First-principles data

| Formula | Space group | System | Method | Refractive index at 589 nm including excitonic effects | measured |
|---|---|---|---|---|---|
| monoclinic K<sub>2</sub>LaYO<sub>4</sub> | P2/m | - | HSE06+BSE | 1.985 | - |
| rhombohedral Sn<sub>2</sub>Ge<sub>3</sub>SiN<sub>8</sub> | R3m | -0.75% uniaxial strain along [0001] | HSE06+BSE | 2.557 | - |
| orthorhombic SrSnO<sub>3</sub> (strontium tin oxide) | Cmcm | - | HSE06+BSE | 2.043 | - |
| trigonal TlMgBiBr<sub>6</sub> | P312 | - | HSE06+BSE | 2.410 | - |
| trigonal GaGeO<sub>3</sub> | P-31m | -3.6% uniaxial strain along [11-20] | HSE06+BSE | 1.960 | - |
| rhombohedral MgYInSiO<sub>6</sub> | R3 | - | HSE06+BSE | 2.012 | - |
| orthorhombic Mg<sub>2</sub>GeO<sub>4</sub> (magnesium orthogermanate) | Cmc2<sub>1</sub> | - | HSE06+BSE | 1.939 | Mg2GeO4 (spinel, Fd-3m): refractive index = 1.768 (at 589 nm) |
| rhombohedral Ca<sub>2</sub>BiTaO<sub>6</sub> | R-3 | - | HSE06+BSE | 2.463 | - |
| tetragonal FrGaO<sub>2</sub> | I-42d | -3.6% biaxial strain in the (001) plane | HSE06+BSE | 2.007 | - |
| monoclinic YAlO<sub>3</sub> (yttrium monoaluminate) | P2<sub>1</sub>/m | - | HSE06+BSE | 1.839 | YAlO3 (perovskite): refractive index = 1.94 (emission peak 347 nm) |
| 4H-zinc monosulfide | - | +2% uniaxial strain along [11-20] | HSE06+BSE | 2.567 | unstrained ZnS (phase not stated): refractive index = 2.3 (visible spectrum) |
| monoclinic PbBiO<sub>2</sub>F | P2<sub>1</sub>/m | +1.5% uniaxial strain along [001] | HSE06+BSE | 2.419 | - |